Computed values

compound  symmetry  case  method  energy relative to the unstrained cell [meV/atom]  mean in-plane stress, positive in tension [GPa]
trigonal Ta2Si  P-3m1  -1% isotropic strain within the (10-10) plane  MACE-MPA-0 (machine-learned potential)  2.038  -2.002
cubic Na3Sb  -  +2.25% isotropic strain within the (001) plane  DFT (r2SCAN)  0.896  0.405
monoclinic Na2YBiTe4  P2/m  +1% isotropic strain within the (100) plane  WC  0.955  0.465
trigonal B3As2Sb  P3m1  -2.25% biaxial strain parallel to (10-10), zero out-of-plane strain  DFT (PBEsol)  17.12  -8.330